{"formula": "Sr2SnSbP", "sg": "P2_1/m", "xc": "HSE06 + spin-orbit coupling", "undoped Seebeck coefficient (600 K) [μV/K]": -525, "undoped Seebeck coefficient (900 K) [μV/K]": -362}
{"formula": "MoSeS", "sg": "P-3m1", "xc": "r²SCAN + spin-orbit coupling", "remark": "The undoped crystal's own electrons and holes change the coefficient by 10 μV/K or more up to 10¹⁹ per cm³ at 900 K, and the second set's often at heavier doping and lower temperature too. Those values hang on the gap, and on giving electrons and holes the same relaxation time. r2SCAN usually makes a gap too narrow. HSE06 gives these bands a gap of 1.26 eV", "undoped Seebeck coefficient (600 K) [μV/K]": -203, "undoped Seebeck coefficient (900 K) [μV/K]": -127}
{"formula": "monoclinic GeAs", "xc": "HSE06 + spin-orbit coupling", "undoped Seebeck coefficient (600 K) [μV/K]": -171, "undoped Seebeck coefficient (900 K) [μV/K]": -107}
{"formula": "K2Ba3Cu2Sb2S10", "sg": "C2/m", "xc": "r²SCAN + spin-orbit coupling", "remark": "The undoped crystal's own electrons and holes change the coefficient by 10 μV/K or more up to 10¹⁸ per cm³ at 900 K, and the second set's often at heavier doping and lower temperature too. Those values hang on the gap, and on giving electrons and holes the same relaxation time. r2SCAN usually makes a gap too narrow. HSE06 gives these bands a gap of 2.23 eV", "undoped Seebeck coefficient (900 K) [μV/K]": -377}
{"formula": "Cs2U2O7", "sg": "C2/m", "xc": "r²SCAN + spin-orbit coupling", "remark": "The undoped crystal's own electrons and holes change the coefficient by 10 μV/K or more up to 10¹⁸ per cm³ at 900 K, and the second set's often at heavier doping and lower temperature too. Those values hang on the gap, and on giving electrons and holes the same relaxation time. r2SCAN usually makes a gap too narrow. HSE06 gives these bands a gap of 2.96 eV", "undoped Seebeck coefficient (900 K) [μV/K]": 150}
{"formula": "BiSe2", "sg": "C2/m", "xc": "HSE06 + spin-orbit coupling", "undoped Seebeck coefficient (third, 300 K) [μV/K]": 159, "undoped Seebeck coefficient (third, 600 K) [μV/K]": 94, "undoped Seebeck coefficient (third, 900 K) [μV/K]": 55}
{"formula": "Bi2Cu2O2TeS", "sg": "P4mm", "xc": "HSE06 + spin-orbit coupling", "undoped Seebeck coefficient (a, 300 K) [μV/K]": 62, "undoped Seebeck coefficient (a, 600 K) [μV/K]": 38, "undoped Seebeck coefficient (a, 900 K) [μV/K]": 23, "undoped Seebeck coefficient (c, 300 K) [μV/K]": -476, "undoped Seebeck coefficient (c, 600 K) [μV/K]": -187, "undoped Seebeck coefficient (c, 900 K) [μV/K]": -172}
{"formula": "BaIn2As2", "sg": "P2/m", "xc": "r²SCAN + spin-orbit coupling", "remark": "The undoped crystal's own electrons and holes change the coefficient by 10 μV/K or more up to 10¹⁸ per cm³ at 600 K and up to 10¹⁹ at 900 K, and the second set's often at heavier doping and lower temperature too. Those values hang on the gap, and on giving electrons and holes the same relaxation time. r2SCAN usually makes a gap too narrow. HSE06 gives these bands a gap of 0.67 eV", "undoped Seebeck coefficient (best conducting, 300 K) [μV/K]": -138, "undoped Seebeck coefficient (best conducting, 600 K) [μV/K]": -99, "undoped Seebeck coefficient (best conducting, 900 K) [μV/K]": -55, "undoped Seebeck coefficient (second, 300 K) [μV/K]": -640, "undoped Seebeck coefficient (second, 600 K) [μV/K]": -337, "undoped Seebeck coefficient (second, 900 K) [μV/K]": -242}
{"formula": "RbAgF3", "sg": "I4/mcm", "xc": "r²SCAN + spin-orbit coupling", "remark": "The undoped crystal's own electrons and holes change the coefficient by 10 μV/K or more up to 10²¹ per cm³ at 300 K, up to 10²¹ at 600 K and up to 10²¹ at 900 K, and the second set's often at heavier doping and lower temperature too. Those values, of which some even have their sign reversed, hang on the overlap, and on giving electrons and holes the same relaxation time. r2SCAN can close a real gap. HSE06 gives these bands no gap", "undoped Seebeck coefficient (a, 300 K) [μV/K]": -5, "undoped Seebeck coefficient (a, 600 K) [μV/K]": -7, "undoped Seebeck coefficient (a, 900 K) [μV/K]": -1, "undoped Seebeck coefficient (c, 300 K) [μV/K]": -14, "undoped Seebeck coefficient (c, 600 K) [μV/K]": -11, "undoped Seebeck coefficient (c, 900 K) [μV/K]": -3}
{"formula": "AgCuIn2S4", "sg": "I-4", "xc": "HSE06 + spin-orbit coupling", "undoped Seebeck coefficient (a, 900 K) [μV/K]": -487, "undoped Seebeck coefficient (c, 900 K) [μV/K]": -476}
{"formula": "CdGaON", "sg": "Pca2_1", "xc": "HSE06 + spin-orbit coupling", "undoped Seebeck coefficient (900 K) [μV/K]": -693}
{"formula": "AgGa3As2Se2", "sg": "P-4m2", "xc": "HSE06 + spin-orbit coupling", "undoped Seebeck coefficient (600 K) [μV/K]": -574, "undoped Seebeck coefficient (900 K) [μV/K]": -390}
{"formula": "defect chalcopyrite CdGa2Te4", "sg": "I-4", "xc": "HSE06 + spin-orbit coupling", "undoped Seebeck coefficient (a, 900 K) [μV/K]": -350, "undoped Seebeck coefficient (c, 900 K) [μV/K]": -208}
{"formula": "Hg2ZnS3", "sg": "P3m1", "xc": "HSE06 + spin-orbit coupling", "undoped Seebeck coefficient (600 K) [μV/K]": -592, "undoped Seebeck coefficient (900 K) [μV/K]": -395}
{"formula": "InAlSb2", "sg": "P-4m2", "xc": "HSE06 + spin-orbit coupling", "undoped Seebeck coefficient (600 K) [μV/K]": -446, "undoped Seebeck coefficient (900 K) [μV/K]": -300}
{"formula": "AgPb2Br5", "sg": "C2/c", "xc": "r²SCAN + spin-orbit coupling", "undoped Seebeck coefficient (best conducting, 900 K) [μV/K]": 577, "undoped Seebeck coefficient (second, 900 K) [μV/K]": 749, "undoped Seebeck coefficient (third, 900 K) [μV/K]": -1034}
{"formula": "AgBiS2", "sg": "R-3m", "xc": "HSE06 + spin-orbit coupling", "undoped Seebeck coefficient (600 K) [μV/K]": 128, "undoped Seebeck coefficient (900 K) [μV/K]": 146}
{"formula": "IrBi2", "sg": "P21/c", "xc": "HSE06 + spin-orbit coupling", "undoped Seebeck coefficient (best conducting, 300 K) [μV/K]": 60, "undoped Seebeck coefficient (best conducting, 600 K) [μV/K]": 69, "undoped Seebeck coefficient (best conducting, 900 K) [μV/K]": 42, "undoped Seebeck coefficient (second, 300 K) [μV/K]": -87, "undoped Seebeck coefficient (second, 600 K) [μV/K]": -52, "undoped Seebeck coefficient (second, 900 K) [μV/K]": -50}
{"formula": "Sc2OSe2", "sg": "C2/m", "xc": "HSE06 + spin-orbit coupling", "undoped Seebeck coefficient (best conducting, 900 K) [μV/K]": 262, "undoped Seebeck coefficient (second, 900 K) [μV/K]": -461, "undoped Seebeck coefficient (third, 900 K) [μV/K]": 664}
{"formula": "Sb2SeS2", "sg": "Pnma", "xc": "HSE06 + spin-orbit coupling", "undoped Seebeck coefficient (600 K) [μV/K]": 40, "undoped Seebeck coefficient (900 K) [μV/K]": -47}
{"formula": "Cu2MgSiTe3S", "sg": "Cm", "xc": "HSE06 + spin-orbit coupling", "undoped Seebeck coefficient (900 K) [μV/K]": -180}
{"formula": "β′-Mg9Si5", "xc": "r²SCAN + spin-orbit coupling", "remark": "The undoped crystal's own electrons and holes change the coefficient by 10 μV/K or more up to 10¹⁹ per cm³ at 300 K, up to 10¹⁹ at 600 K and up to 10²⁰ at 900 K, and the second set's often at heavier doping and lower temperature too. Those values, of which some even have their sign reversed, hang on the gap, and on giving electrons and holes the same relaxation time. r2SCAN usually makes a gap too narrow. HSE06 gives these bands a gap of 0.17 eV", "undoped Seebeck coefficient (a, 300 K) [μV/K]": -219, "undoped Seebeck coefficient (a, 600 K) [μV/K]": -183, "undoped Seebeck coefficient (a, 900 K) [μV/K]": -123, "undoped Seebeck coefficient (c, 300 K) [μV/K]": 110, "undoped Seebeck coefficient (c, 600 K) [μV/K]": 59, "undoped Seebeck coefficient (c, 900 K) [μV/K]": 43}
{"formula": "Li2Si", "sg": "R-3m", "xc": "r²SCAN + spin-orbit coupling", "remark": "The undoped crystal's own electrons and holes change the coefficient by 10 μV/K or more up to 10²¹ per cm³ at 300 K, up to 10²¹ at 600 K and up to 10²¹ at 900 K, and the second set's often at heavier doping and lower temperature too. Those values, of which some even have their sign reversed, hang on the overlap, and on giving electrons and holes the same relaxation time. r2SCAN can close a real gap. HSE06 gives these bands no gap", "undoped Seebeck coefficient (300 K) [μV/K]": -3, "undoped Seebeck coefficient (600 K) [μV/K]": -5, "undoped Seebeck coefficient (900 K) [μV/K]": -8}
{"formula": "BaScS2F", "sg": "P4/mmm", "xc": "r²SCAN + spin-orbit coupling", "undoped Seebeck coefficient (900 K) [μV/K]": -243}